## tetragonal Ga₄Ni₃RuY₂ [P4̄m2]
hybrid DFT (HSE06) results
near-Fermi-level density of states (DOS, window half-width ≈ 0.4 eV): 0.421 states/eV per atom

## FePt6Cu [Fm-3m], neutral Fe-on-Cu antisite, 32-atom cell
DFT (PBEsol) results
remark: not the ground state
near-Fermi-level density of states (DOS, window half-width ≈ 0.4 eV): 0.916 states/eV per atom
spin polarisation in the vicinity of the Fermi level: -19.42 %
maximum atom-resolved spin moment: 3.283 Bohr magnetons

## (112̄0)-oriented rhombohedral CSc₅ surface [R3̄m], slab thickness = 8.1 Å
DFT (r2SCAN) results
calculated electronic band gap: 0.00 eV

## (0 1 0)-oriented monoclinic CGe₃Si surface [Cm], slab thickness = 5.5 Å
DFT (r2SCAN) results
surface energy σ: 0.99 J m⁻²

## vacancy-ordered double perovskite Cs2HfBr6 [Fm-3m], (111) surface, 18.7 Å film
HSE12s results
VBM depth below vacuum: 7.17 eV

## (0 0 1)-oriented monoclinic AuNb₄ surface [C2/m], slab thickness = 10.8 Å
DFT (r2SCAN) results
mean nearest-neighbour distance: 2.669 Å
slab thickness between the outermost nuclei: 9.758 Å
smallest interatomic separation: 2.479 Å

## W3VS7Te [P3m1], neutral Te-on-S antisite (site 2 of 7), 36-atom cell
HSE03 results
cell spin magnetic moment: 3 Bohr magnetons
maximum atom-resolved spin moment: 1.057 Bohr magnetons

## monoclinic P₂Se [P2₁/m], S-for-Se substitution (S_Se), on 1 of 8 sublattice sites
HSE06+D3(BJ) results
substitutional energy: -0.28 eV